Computed values

ωB97M-V//ωB97X-D3(BJ) predicts that gaseous Hf(O)H⁺ (rearranged, cation of: hydridooxohafnium) has a multiplicity of the electronic ground state of 3.
transition-state theory on rev-vdW-DF2//r2SCAN+rVV10 (no better than guessing on published processes) predicts that the initial uptake of RuO4 with no inhibitor on adsorbate-free Ru(0001) compared to AlN(0001) with its top-layer Al atoms fully covered by NH₂ and NH₃ in a 3:1 ratio (precursor at 10 Pa) (remark: this method missed its lab check on sticking probabilities; first steps on ideal surfaces, not a film's selectivity; the limits are for a further step that takes 1 s or no time; this approach missed its lab check on selectivity; uptake on Ru(0001) may be too high) has a lower estimate of log10 of the relative uptake rate, Ru(0001) vs. AlN, at T = 150 °C of 23.4, a lower estimate of log10 of the relative uptake rate, Ru(0001) vs. AlN, at T = 250 °C of 19.5, a lower estimate of log10 of the relative uptake rate, Ru(0001) vs. AlN, at T = 350 °C of 16.9, an upper limit of log10 of the uptake rate on Ru(0001) over that on AlN at 150 °C of 30.2, an upper limit of log10 of the uptake rate on Ru(0001) over that on AlN at 250 °C of 27.7 and an upper limit of log10 of the uptake rate on Ru(0001) over that on AlN at 350 °C of 26.0.
r2SCAN+rVV10 on rev-vdW-DF2 geometries gives an ordered monolayer of the silanetriol C8H20O3Si (O-H* + R-Si(OH)3 → O-Si(OH)2R* + H2O, R = octyl) on β-Si3N4(0001) with 6.0 OH and 6.0 NH per nm² (remark: not checked against measurements; the silanes aren't cross-linked; a small difference, which magnifies errors) a ΔE per added molecule (2.00 → 4.00 molecules/nm², ΔE < 0 favorable) of -0.8 eV.
r2SCAN + SOC + Boltzmann transport with a constant mean free path predicts that AlB2-type HfB2 (P6/mmm) (r2SCAN structure) (remark: the same calculation in r2SCAN missed its lab check) has an ordinary Hall coefficient R0 at 295 K in a weak field parallel to a (negative for electron-like carriers) of -18.4 ×10⁻¹⁰ m³/C, a low-field ordinary Hall coefficient RH at 295 K for B ∥ c of -10.8 ×10⁻¹⁰ m³/C and an ordinary RH at 295 K (low-field limit, directional average, negative if electron-like) of -15.9 ×10⁻¹⁰ m³/C.
ωB97M-V/SMD//B3LYP-D4 predicts that the first transition state in the aqueous cleavage of the Si-H bond of SiH(SiH3)2-H (a cluster model of silicon) by F⁻ (1 further explicit water, etchant at 1 mol/L, associative path; at this point: Si-F forms) has a Si-H Wiberg bond order (bond to the leaving group) of 0.94, a partial charge on the central Si from IAO population analysis of 0.37 e, a leaving H atom charge (IAO) of -0.14 e and a WBI(Si–F, forming) of 0.15.
ωB97M-V//ωB97X-D3(BJ) predicts that the gas-phase dissociative electron attachment e⁻ + AsCl2(SMe) → AsCl(SMe)⁻ + Cl (remark: not checked against measurements) has a thermochemical threshold Eth(0 K) of 1.37 eV.
DD-RSH-CAM predicts that Ru on Ga's site in wurtzite GaN (P63mc) (remark: a lower state may be missing; a further charge may be stable) has a lowest stable charge state q of -1 e.
r2SCAN+rVV10 gives one Al atom on a free-standing octahedral (1T) HfSe₂ monolayer missing one Se atom from the upper face and a nearest Se atom from the lower face (where it lands) (remark: this method missed its lab check) a distance from the sheet's mid-plane of 1.58 Å.